Crystal	Symmetry	Case	Method	Remark	Result
the reaction Cu(acac)2* → Cu(CH3C(O)CHC(CH2)O)(acac)* + H* on Al-terminated θ-CuAl2(001) precovered with 1.1 acac per nm²	-	1.83 nm² cell, acac: acetylacetonate	r2SCAN+rVV10//rev-vdW-DF2	the same calculation in rev-vdW-DF2 missed its lab check on clean surfaces' barriers; it may split as it lands	activation energy from the adsorbed reactant 1.04 eV
self-standing CeO2(110) film of 8 cationic layers derived from the bulk Fm-3m fluorite structure	-	in-plane cell optimized, areas taken as A0 (as cut), no surface passivation	HSE06 on r2SCAN+rVV10 geometries	not checked against measurements	surface formation energy (mean of both faces) 1.10 J m⁻²; energy relative to the bulk cubic (fluorite, Fm-3m) phase 357.2 meV per cation; absolute vacuum-level difference between the two surfaces 0.00 eV
formation of IrHCl2(CO)3 from IrCl(CO)3 and HCl by gas-phase oxidative addition	-	-	CCSD(T)//ωB97X-D3(BJ)	the same calculation in ωB97M-V missed its lab check on transition metals' reaction enthalpies; the path may end in a higher isomer of the product	ΔrH(298 K) -21.6 kJ mol⁻¹
vacancy of W in free-standing monolayer WSe2 (2H) under 2% biaxial compression	-	-	HSE06	such values missed their lab check	donor level (+/0) above Ev 0.13 eV; donor level (+/0) below Ec 2.02 eV; CTL (+1/0) w.r.t. vacuum -5.28 eV; acceptor level (0/-) above Ev 1.12 eV; acceptor level (0/-) below Ec 1.03 eV; CTL (0/-1) w.r.t. vacuum -4.28 eV
gas-phase dissociative ionization e⁻ + CuCp(PH3) → CuCp⁺ + PH3 + 2 e⁻	-	-	ωB97M-V//ωB97X-D3(BJ)	not checked against measurements	thermodynamic threshold (T = 0 K) 9.17 eV
Mo	Im-3m	S on Mo's site at the 1/2⟨111⟩ edge dislocation, Burgers vector 1/2⟨111⟩, line along ⟨112⟩, glide plane (110), one defect per 7.7 Å of line	PBEsol	-	shortest interatomic distance to S at the core 2.33 Å; q_Löwdin(S) at the dislocation core 0.04 e; distance of the lowest-energy site from the dislocation core centre 0.3 Å; excess Voronoi volume of its most stable site in the clean dislocation core -3.3 %
gas-phase dissociative ionization e⁻ + GaMe(OMe) → GaMe⁺ + OCH3 + 2 e⁻	-	-	ωB97M-V//ωB97X-D3(BJ)	not checked against measurements	thermodynamic threshold (T = 0 K) 10.01 eV
gas-phase reaction CoCp(CO)2 + C6H5OH → Co(OC6H5)(CO)2 + CpH	-	second reactant: a molecular model of a phenolic hydroxyl; surface modeled: an oxidised carbon mask, or a resist	transition-state theory with Eckart tunneling on PBE0-D3(BJ)//ωB97X-D3(BJ)	not checked against measurements; needs a change of spin, so may be far slower	decadic logarithm of the infinite-pressure rate coefficient in cm³ s⁻¹ molecule⁻¹ for the triplet route at 100 °C -26.6; decadic logarithm of the infinite-pressure rate coefficient in cm³ s⁻¹ molecule⁻¹ for the triplet route at 200 °C -24.1; decadic logarithm of the infinite-pressure rate coefficient in cm³ s⁻¹ molecule⁻¹ for the triplet route at 300 °C -22.4; decadic logarithm of the infinite-pressure rate coefficient in cm³ s⁻¹ molecule⁻¹ for the triplet route at 400 °C -21.2
NHN_ads on copper (111)	-	-	RPBE//rev-vdW-DF2	the same calculation in rev-vdW-DF2 missed its lab check	formation energy (reference species: NH3(g), H2(g)) 3.42 eV
model Ru native oxide: disordered RuO2 overlayer on Ru(0001), 3.8 OH per nm²	-	butylphosphonic acid adsorbed, surface cell area 1.57 nm²	transition-state theory on rev-vdW-DF2//r2SCAN+rVV10	not checked against measurements; a lower, reacted state exists; its electronic state is in doubt; one patch of a glass that a learned potential made	Arrhenius activation energy of molecular desorption at 250 °C 1.70 eV; lg(k_des/s⁻¹), molecular desorption, T = 150 °C 0.6; lg(k_des/s⁻¹), molecular desorption, T = 250 °C 4.4; lg(k_des/s⁻¹), molecular desorption, T = 350 °C 7.1; lg(k_des/s⁻¹), molecular desorption, T = 450 °C 8.9
SiF3-N(SiH3)2 + H2O reaction in aqueous solution (H2PO4⁻-assisted Si–N cleavage, silicon nitride cluster model)	-	3 added explicit waters, c(etchant) = 1 mol/L, along the associative path	ωB97M-V/SMD//B3LYP-D4	this method missed its lab check	relative Gibbs energy of the pre-reactive complex (25 °C, separated reactants as zero) 27.3 kJ mol⁻¹; Gibbs free energy of the first transition state (Si-O bond formation and H transfer) relative to the separated reactants at 25 °C 33.6 kJ mol⁻¹; Gibbs free energy of the first intermediate (adduct) relative to the separated reactants at 25 °C -20.1 kJ mol⁻¹; ΔG_TS2 relative to the free reactants (Si-O bond forming, T = 25 °C) 6.3 kJ mol⁻¹; relative Gibbs energy of the adduct INT2 (25 °C, separated reactants as zero) -11.6 kJ mol⁻¹; free energy of the third transition state (Si-O bond breaking with hydrogen transfer) with respect to the isolated reactants at 25 °C 21.5 kJ mol⁻¹
a (001) superlattice of rutile TiO2 and HfO2	-	7 and 1 cation planes in turn, stress-free, space group Pmna	r2SCAN+rVV10	not checked against measurements	O contribution to the valence band maximum 0.97; Ti weight at the conduction band minimum (CBM) 0.95
amorphous ternary oxide containing indium and zinc in a mole ratio of 1 to 3	-	In atom (with a share of the trapped electrons; neighbours O at 2.10, 2.17, 2.19 and 2.23 Å; nearest metal In at 2.88 Å; 3.65 Å from the defect) at interstitial H (charge -1; as a hydroxyl; nearest metals Zn at 2.3 Å, Zn at 2.3 Å, Zn at 2.4 Å, Zn at 2.5 Å and Zn at 2.7 Å)	r2SCAN	a learned potential made the glass; it may ionize in a larger cell; metals trap two of the electrons, and in HSE06 such forms are almost never as stable as charge +1; includes a lasting rearrangement of the glass	additional s electron count in the atom's sphere compared with its defect-free value 0.10
sinoite (Si2N2O)	-	O_N, charge -2, spin 1/2, about C1 symmetry, nucleus: Si with 1 O at 1.71 Å and 2 N at 1.78 to 1.82 Å, 2.58 Å from the atom with the most spin	r2SCAN on HSE06 geometries	this charge is never the stable one	Voronoi spin population of the atom 0.173 electrons
SiH3(NMe2) adsorbed on α-cristobalite SiO2(101) with 4.9 single silanols per nm²	-	coverage 0.61 per nm², intact	CCSD(T)-corrected RPA+rSE//r2SCAN+rVV10	not checked against measurements	adsorption energy, negative when adsorption is favourable -0.64 eV
gas-phase ion-pair formation e⁻ + In(EtCp)Me → InMe⁺ + EtCp⁻ + e⁻	-	-	B2GP-PLYP-D3(BJ)//ωB97X-D3(BJ)	not checked against measurements	thermodynamic threshold (T = 0 K) 6.81 eV